## rutile TiO2 (P42/mnm), neutral O vacancy, 48-atom cell, O-rich
DFT (r2SCAN) results
formation enthalpy: 5.05 eV

## tungsten molybdenum telluride W3MoTe8 (No. 187), neutral W vacancy (V_W) (site 2 of 2), 36-atom supercell, referenced to the pure elements
rev-vdW-DF2 results
formation enthalpy: 2.82 eV